Simulation summary

formula, symmetry, system, functional, remark, result, lab value
hexagonal Na3Sb(0001) surface, P63/mmc, 14.3-Å-thick slab, PBEsol, -, ionization potential 2.84 eV, "Na3Sb (P63/mmc): ionisation energy 3.1 eV (film, photoelectric threshold energy, photoemission threshold)"
TiVGe2(100) surface, Imm2, 9.5-Å-thick slab, PBEsol, -, surface energy 1.82 J/m2, -
AlGa5Se3S3, -, 2D sheet, HSE03, doubtful, electron affinity 3.37 eV, -
ordered CdCl1.5Br0.5, P3m1, "S substitutional on Br (SBr), on 1 of 4 sublattice sites", r2SCAN+D3(BJ), -, calculated widest gap near the Fermi level 2.801 eV; calculated gap between filled and empty levels 0.139 eV, -
Zr2VN3, P-3m1, -, PBEsol, doubtful, density of states within about 0.4 eV of the Fermi level 0.535 states/eV per atom, -
γ-Ge3N4, Fd-3m, "neutral N vacancy, 28-atom cell, N-rich", PBEsol, -, formation energy 2.37 eV, -
ordered ZnSe0.5Te0.5, P3m1, -, PBE, -, calculated widest gap near the Fermi level 0.449 eV; calculated gap between filled and empty levels 0.449 eV, "ZnSe0.5Te0.5 (alloy, F-43m): band gap 2.3 eV"
HfGeO4, Cmmm, "N substitutional on O (NO) (next to 1 Ge and 2 Hf), 12.5% N substitution", PBEsol, -, calculated gap between filled and empty levels 0.000 eV, -
SnSi5, P3m1, "(11-20) surface, 7.9 Å film, hydrogen-capped", PBEsol, -, calculated band gap 1.09 eV, -
MoN, P63/mmc, -, optB88-vdW, -, density of states within about 0.4 eV of the Fermi level 0.408 states/eV per atom, -
AgCoO2(11-20) surface, R-3m, 7.1-Å-thick slab, PBEsol, -, work function 4.58 eV, -
ordered Hf0.8Zr0.2S2, C2/m, "2D sheet, 1L", r2SCAN+rVV10, -, electron affinity 5.20 eV, -
Mg2GeHfO6, R3, "Al substitutional on Hf (AlHf), on 1 of 4 sublattice sites", PBEsol, -, substitution energy 3.83 eV, -
YAl2N3, Cmc21, -, PBEsol, -, volume 12.4 Å³/atom, -
TaNiAl2(100) surface, I-4m2, 9.4-Å-thick slab, SevenNet-l3i5 (machine-learned potential), -, surface energy 1.84 J/m2, -
K2Zn2O3, P21/c, -, HSE06, -, calculated band gap 3.14 eV, -
CeRu2Si2, I4/mmm, -, PBEsol, -, magnetic moment 0.00 μB/atom, -
Ga6As2SbP3, Cm, -, PBEsol, -, formation energy -0.29 eV/atom, -
RhAl3, P4/mmm, "(110) surface, 8.0 Å film", PBEsol, -, work function 4.61 eV, -
zinc-blende GaN, F-43m, "Sn substitutional on N (SnN), on 1 of 27 sublattice sites", PBE, -, lattice constant a 4.617 Å; mean distance from the doped site to its 4 nearest neighbours 2.374 Å; change in volume per atom 4.511 %, -
FeCo8Se6S2, I4/mmm, -, PET-OMat-S (machine-learned potential), -, volume 15.6 Å³/atom, -
WGeSi, I4mm, "Ga substitutional on Ge (GaGe), on 1 of 9 sublattice sites", vdW-DF-cx, -, density of states within about 0.4 eV of the Fermi level 0.207 states/eV per atom, -
CrCoS2Br2, -, 2D sheet, PBEsol, -, largest spin moment on one atom 2.792 μB, -
Li4Cd2SiGeO8, Pm, -, r2SCAN+D3(BJ), doubtful: it includes the strain energy of another functional's geometry, energy of mixing from Li2CdGeO4 and Li2CdSiO4 in the Pmn21 structure 1.763 meV/atom, -